Calculations on rhombohedral TcLi2Cl6 [R-3, rhombohedral] with r²SCAN+rVV10 yield a density of 2.84 g/cc, a formation energy with respect to competing phases of -40 meV/atom and an atomisation energy per atom of 3.54 eV/atom. Calculations on tetragonal GaCoFe6 [P4/mmm, tetragonal] with r2SCAN meta-GGA yield a density of 8.10 g/cc, a formation energy with respect to competing phases of 23 meV/atom, an atomisation energy per atom of 4.55 eV/atom and a D(EF) of 0.34 per eV per atom. Calculations on NiAs-type NbS [P63/mmc] with r2SCAN meta-GGA yield a density of 6.65 g/cc, a formation energy with respect to competing phases of 79 meV/atom, an atomisation energy per atom of 5.77 eV/atom and a D(EF) of 0.68 per eV per atom. Calculations on orthorhombic ordered Ga0.5Al0.5As0.5P0.5 [I2_12_12_1, orthorhombic] with r2SCAN meta-GGA yield a density of 3.90 g/cc, a formation energy with respect to competing phases of 19 meV/atom and an atomisation energy per atom of 3.75 eV/atom. With r²SCAN+rVV10, we obtain for NaGe3Te4 [Cmmm] a density of 5.86 g/cc, a formation energy with respect to competing phases of 84 meV/atom, an atomisation energy per atom of 3.12 eV/atom and a D(EF) of 0.41 per eV per atom. Calculations on triclinic ZrLu2O5 [P-1, triclinic] with r2SCAN meta-GGA yield a density of 8.27 g/cc, a formation energy with respect to competing phases of 52 meV/atom and an atomisation energy per atom of 7.35 eV/atom. With r2SCAN meta-GGA, we obtain for tetragonal Pt8Pa [I4/mmm, tetragonal] a density of 20.08 g/cc, a formation energy with respect to competing phases of -16 meV/atom, an atomisation energy per atom of 6.31 eV/atom and a D(EF) of 0.77 per eV per atom. With r²SCAN+rVV10, we obtain for tetragonal Bi2SnHg [I-42d, tetragonal] a density of 8.11 g/cc, a formation energy with respect to competing phases of 145 meV/atom, an atomisation energy per atom of 2.18 eV/atom and a D(EF) of 0.14 per eV per atom. With r2SCAN meta-GGA, we obtain for orthorhombic Bi5Pd6Ca3 [Immm, orthorhombic] a density of 9.37 g/cc, a formation energy with respect to competing phases of 26 meV/atom, an atomisation energy per atom of 3.62 eV/atom and a D(EF) of 0.41 per eV per atom. Calculations on 12R-FeLiRb2F6 with r²SCAN+U yield a density of 4.05 g/cc and a formation energy with respect to competing phases of -9 meV/atom. Calculations on Li2BaMg2Ge2 [R-3m] with r²SCAN+rVV10 yield a density of 3.63 g/cc, a formation energy with respect to competing phases of -6 meV/atom, an atomisation energy per atom of 2.97 eV/atom and a D(EF) of 0.06 per eV per atom. Calculations on monoclinic Fe12Sc12B48F [P2/m, monoclinic] (spin polarisation off) with r2SCAN meta-GGA yield a density of 4.63 g/cc, an atomisation energy per atom of 6.12 eV/atom and a D(EF) of 0.268 per eV per atom.